Computed values

Pd3Si in Pm-3m
functional: SCAN
mean atomic volume: 14.0 Å^3/atom